With r²SCAN+rVV10 with HSE06 band edges, we obtain for substitutional F on the S site in monoclinic Ag₂CdSiSe₃S (Cm) (Δμ at the growth limit of lowest defect ΔHf) (remark: further charges may be stable) a defect formation energy with EF halfway between the VBM and CBM of 1.29 eV.
With r²SCAN+rVV10 with HSE06 band edges, we obtain for Au on the Ag site in monoclinic silver tetrachloroaurate (C2/c) (μi fixed by the host's decomposition phases) a defect formation energy with EF halfway between the VBM and CBM of 0.63 eV.
Calculations on Br on Se's site in Sb4(P2Se6)3 (P21/c) (site 4e at 0.43 0.14 0.38, in the growth that favours it most) with r²SCAN+rVV10 with HSE06 band edges yield a defect formation energy with EF halfway between the VBM and CBM of 0.89 eV.
Calculations on substitutional C on the O site in 3R-copper(I) aluminate (Δμ at the growth limit of lowest defect ΔHf) with r²SCAN with HSE06 band edges yield a defect formation energy with EF halfway between the VBM and CBM of 7.13 eV.
Calculations on interstitial H in CuAlS2 (P-4m2) (in the growth that favours it most) with r²SCAN with HSE06 band edges yield a defect formation energy with EF halfway between the VBM and CBM of 1.83 eV.
Calculations on substitutional Li on the Cd site in orthorhombic CdZnS₂ (Pmc2₁) (Δμ at the growth limit of lowest defect ΔHf) with r²SCAN with HSE06 band edges yield a defect formation energy with EF halfway between the VBM and CBM of 0.09 eV.
With r²SCAN with HSE06 band edges, we obtain for In on Sn's site in Sn2O(CN2) (Pccn) (in equilibrium with the phases into which the crystal would decompose) (remark: further charges may be stable) a defect formation energy with EF halfway between the VBM and CBM of 0.40 eV.
Calculations on As on Se's site in CdSe (P63mc) (site 2a at 0 0 0.19, in the growth that favours it most) with r²SCAN+rVV10 with HSE06 band edges (remark: further charges may be stable) yield a defect formation energy with EF halfway between the VBM and CBM of 0.95 eV.
With r²SCAN+rVV10 with HSE06 band edges, we obtain for substitutional As on the S site in rhombohedral gallium(II) sulfide (R3̄m) (Δμ at the growth limit of lowest defect ΔHf) a defect formation energy with EF halfway between the VBM and CBM of 0.72 eV.
With r²SCAN+rVV10 with HSE06 band edges, we obtain for a Se self-interstitial in tetradymite-type Sb₂Te₂Se (R3̄m) (Δμ at the growth limit of lowest defect ΔHf) (remark: further charges may be stable) a defect formation energy with EF halfway between the VBM and CBM of 1.64 eV.
With r²SCAN with HSE06 band edges, we obtain for Sn on the Li site in wurtz-stannite Li₂CdSnS₄ (Δμ at the growth limit of lowest defect ΔHf) a defect formation energy with EF halfway between the VBM and CBM of 0.86 eV.
With r²SCAN with HSE06 band edges, we obtain for Sc on As's site in zircon-type ScAsO4 (I41/amd) (in the growth that favours it most) a defect formation energy with EF halfway between the VBM and CBM of 3.49 eV.
With r²SCAN with HSE06 band edges, we obtain for the Ba vacancy in rhombohedral barium orthoarsenate (R3̄m) (6c site (0, 0, 0.21), most favorable growth conditions for this defect) a defect formation energy with EF halfway between the VBM and CBM of -0.66 eV.
With r²SCAN with HSE06 band edges, we obtain for Co on Al's site in CdAl4As4Se (R3m) (site 3a at 0 0 0.4, in the growth that favours it most) a defect formation energy with EF halfway between the VBM and CBM of 1.34 eV.
Calculations on substitutional Ho on the Pb site in monoclinic Pb₃ZrTi₂O₉ (Cm) (2a site, fractional coordinates 0, 0, 0, growth limit where the defect forms most readily) with r²SCAN with HSE06 band edges (remark: further charges may be stable) yield a defect formation energy with EF halfway between the VBM and CBM of 0.33 eV.
Calculations on the Zr vacancy in monoclinic zirconium trisulfide (P2₁/m) (Δμ at the growth limit of lowest defect ΔHf) with r²SCAN+rVV10 with HSE06 band edges (remark: further charges may be stable) yield a defect formation energy with EF halfway between the VBM and CBM of 2.46 eV.
With r²SCAN+rVV10 with HSE06 band edges, we obtain for Tl vacancy in Tl2GeSe3 (P-1) (site 2i at 0.25 0.18 0.89, in the growth that favours it most) a defect formation energy with EF halfway between the VBM and CBM of 0.37 eV.
With r²SCAN+rVV10 with HSE06 band edges, we obtain for substitutional Sn on the In site in orthorhombic K₂LiInAs₂ (Cmce) (Δμ at the growth limit of lowest defect ΔHf) a defect formation energy with EF halfway between the VBM and CBM of 0.16 eV.
With r²SCAN+rVV10 with HSE06 band edges, we obtain for substitutional Se on the P site in triclinic NaP₁₅ (P1̄) (2i site at (0.11, 0.91, 0.35), under the growth conditions most favorable for the defect) a defect formation energy with EF halfway between the VBM and CBM of 0.51 eV.
Calculations on K on Ba's site in Ba3Ti2O7 (Fmm2) (site 8c at 0 0.18 0.0, in the growth that favours it most) with r²SCAN with HSE06 band edges (remark: further charges may be stable) yield a defect formation energy with EF halfway between the VBM and CBM of -0.02 eV.
Calculations on substitutional Al on the Si site in monoclinic MgSiAsP (Cc) (Δμ at the growth limit of lowest defect ΔHf) with r²SCAN with HSE06 band edges yield a defect formation energy with EF halfway between the VBM and CBM of 0.60 eV.
Calculations on the Te vacancy in monoclinic LaBi₃Te₆ (P2₁/m) (Wyckoff site 2e at 0.12, 0.25, 0.48, growth conditions giving the lowest defect formation energy) with r²SCAN+rVV10 with HSE06 band edges (remark: further charges may be stable) yield a defect formation energy with EF halfway between the VBM and CBM of 1.14 eV.
With r²SCAN+rVV10 with HSE06 band edges, we obtain for the Cd vacancy in monoclinic Cu₂CdGeTe₃S (Cm) (Δμ at the growth limit of lowest defect ΔHf) a defect formation energy with EF halfway between the VBM and CBM of 0.59 eV.
Calculations on a Te self-interstitial in sulvanite-type copper vanadium telluride (P4̄3m) (Δμ at the growth limit of lowest defect ΔHf) with r²SCAN+rVV10 with HSE06 band edges (remark: further charges may be stable) yield a defect formation energy with EF halfway between the VBM and CBM of 2.79 eV.